Within r2SCAN+rVV10, cubic Pb3P2S8 (space group P213) is found to have a ΔE_rxn for S(s) loss of 0.14 eV per S atom and a weight loss as sulfur in the first decomposition step of 3.4 %.

Within r²SCAN, tetragonal RbCuS (space group P42/m) (remark: the crystal is unstable) is found to have a ΔE_rxn for S(s) loss of 0.39 eV per S atom.

monoclinic SiPS2 (space group P2/m) was studied in r2SCAN+rVV10 (remark: the crystal is unstable), where its ΔE_rxn for S(s) loss equals 0.63 eV per S atom.

monoclinic barium hexathiohypodiphosphate (space group P21/c) was studied in r2SCAN+rVV10, where its ΔE_rxn for S(s) loss equals 1.06 eV per S atom and its weight loss as sulfur in the first decomposition step equals 24.2 %.